Calculated properties

Within harmonic transition-state theory on rev-vdW-DF2, the Ir(CH2CHCH2)(CO)3* + O* → Ir(CH2CCH2)(CO)3* + OH* step on the (111) surface of Ir (remark: this method missed its lab check on barriers; a bond is so stretched that an adsorbate may be little more than its pieces; a ligand is bound by another atom than usual; the barrier may be far too high, as the path may not begin at the reactant's lowest pose) is found to have a log10 k_fwd (s⁻¹ per site, unit coverages) at 200 °C of -1.0, a log10 k_fwd (s⁻¹ per site, unit coverages) at 300 °C of 1.5 and a log10 k_fwd (s⁻¹ per site, unit coverages) at 400 °C of 3.3.
An In atom (bonded to 6 O; 2.60 Å from the defect) at interstitial H (charge +1; as a hydroxyl; nearest metals In at 2.6 Å, Zn at 2.7 Å, In at 2.7 Å, Ga at 2.7 Å and In at 2.8 Å) in amorphous InGaZnO_x (In/Ga/Zn molar ratio 3/1/1) was studied in r²SCAN (remark: not checked against measurements; a learned potential made the glass; without the cell's charged background, about 0.2 eV higher per unit of positive charge; with the core hole its sign may differ), where its ΔEB(In 1s, initial state) with respect to the pristine-film In average equals 0.15 eV and its initial-state In 1s core-level shift (CLS) from the same atom's binding energy in the pristine structure equals 0.23 eV.
the gas-phase dissociative ionization e⁻ + SiCl3(NEt2) → SiCl3 + NEt2⁺ (rearranged) + 2 e⁻ was studied in PBE0-D3(BJ)//ωB97X-D3(BJ) (remark: not checked against measurements), where its thermodynamic threshold (T = 0 K) equals 9.10 eV.
Within PBEsol on HSE06 geometries, N_i in 4H-carborundum (4H polytype, charge 0, spin 1/2, about Cs symmetry, nucleus: Si with 1 N at 1.71 Å and 3 C at 1.84 to 1.91 Å, 2.52 Å from the atom with the most spin, mean of 2 alike) (remark: the isotropic part lacks core polarization) is found to have a ²⁹Si isotropic hyperfine coupling constant of -78.4 MHz and an A_dip(²⁹Si) (A∥ = A_iso + 2A_dip) of -4.28 MHz.
Within transition-state theory on HSE06-D3(BJ)//r2SCAN+rVV10, the reaction O-[C3H9Si]* + Ru(EtCp)2 → O-Ru(EtCp)* + [C3H9Si]EtCp (Ru(EtCp)2 = bis(ethylcyclopentadienyl)ruthenium) at a full inhibitor layer of hexamethyldisilazane (bound by SiMe3(NHSiMe3) + H* → SiC3H9* + SiC3H11N; 2.8 per nm²), less one molecule per cell, on a-SiO2 (4.1 OH/nm²) (lateral cell area 1.45 nm², under 10 Pa of gas) (remark: not checked against measurements; a higher saddle may lie on the way; from a constrained structure, not a true saddle; one patch of a glass that a learned potential made; the separated products may be too high; the slab has a lower form; with estimated vibrations) is found to have a log10 of the net rate per site in s⁻¹ at 150 °C, for this reaction in the absence of competing ones of -43.6, a log10 of the net rate per site in s⁻¹ at 250 °C, for this reaction in the absence of competing ones of -35.9 and a log10 of the net rate per site in s⁻¹ at 350 °C, for this reaction in the absence of competing ones of -30.7.
Within r²SCAN, a Si dangling bond (backed by three Si, a centre of the Pb family) near the interface of SiO2 on Si(001) (model 2) (1.2 Å into the Si from interface 2, total charge 0, reaction: Si-H + HF → Si-F + H2) (remark: one path at one site in one model; not checked against measurements) is found to have an E(initial) w.r.t. isolated passivated site (q = 0) + gas-phase HF of -0.09 eV, an energy of the transition state with respect to a lone neutral passivated site and a free HF molecule of 1.48 eV and an asymptotic reaction energy (separated reactants to separated products) of -0.80 eV.
Fe on Si's site in β-Si3N4 [P63/m] (net spin 4 μB at charge 0 and 5 μB at charge -1) was studied in DD-r2SCAN (remark: the spin is unsure; may be a broken-symmetry spin state; such values missed their lab check), where its vertical emission energy for radiative electron capture at charge state 0 equals 4.84 eV, its optical ionization energy (vertical) for electron detrapping from charge -1 equals 6.43 eV, its vertical photoluminescence energy for hole capture at charge -1 equals 0.52 eV and its vertical photoionization energy for hole emission from charge state 0 equals 2.11 eV.
sodium interstitial in amorphous Cu50Ta50 (atom relaxed after insertion at the largest voids, unweighted mean over sites) was studied in RPBE on r2SCAN geometries (remark: not checked against measurements; a learned potential made the glass; some hops end in hardly any well), where its saddle-point energy of the lowest-barrier hop relative to bulk Na equals 3.39 eV.
Within r2SCAN+rVV10, one Ru atom coadsorbed with 0.25 monolayer of N on Cu(111) (remark: this method missed its lab check on metal adatoms; the added element's arrangement is assumed; one such structure, met by chance) is found to have an atomic adsorption energy with respect to the isolated atom, once incorporated into or reconstructing the surface of -7.159 eV.
Within LAK on r2SCAN geometries, an O atom (bonded to 1 Ga and 2 Zn at 1.80 to 2.00 Å) in amorphous InGaZnO_x (In/Ga/Zn molar ratio 1/3/2) (pristine, quenched model 4) (remark: such values missed their lab check; a learned potential made the glass) is found to have an oxygen-17 quadrupolar coupling C_Q of 4.83 MHz.
Within PBEsol + Boltzmann transport with electron-phonon scattering, AlB2-type scandium diboride (remark: the same calculation in r2SCAN missed its lab check on Hall coefficients for a constant mean free path) is found to have an ordinary low-field Hall coefficient RH for B ∥ a at 295 K (negative for electrons) of 0.722 ×10⁻¹⁰ m³/C, an initial slope dρ_H/dB of the ordinary Hall resistivity at 295 K for B ∥ c (negative if electron-like) of -0.159 ×10⁻¹⁰ m³/C, a direction-averaged ordinary low-field Hall coefficient RH at 295 K (negative for electrons) of 0.428 ×10⁻¹⁰ m³/C and a phonon-limited μH at 295 K (from directional averages) of 5.8 cm2/V·s.
Within transition-state theory on optB88-vdW//r2SCAN+rVV10 (no better than guessing on published processes), the initial uptake of bis(cyclopentadienyl)ruthenium with no inhibitor on clean Mo(110) vs. amorphous SiO2 with 4.1 OH/nm² (under 10 Pa of precursor) (remark: r2SCAN+rVV10 missed its lab check on sticking probabilities; first steps on ideal surfaces, not a film's selectivity; one patch of a glass that a learned potential made; the slab has a lower form; this approach missed its lab check on selectivity; uptake on Mo(110) may be too high) is found to have a log10 of the uptake rate ratio of Mo(110) to SiO2 at 150 °C of 14.4, a log10 of the uptake rate ratio of Mo(110) to SiO2 at 250 °C of 11.6 and a log10 of the uptake rate ratio of Mo(110) to SiO2 at 350 °C of 9.7.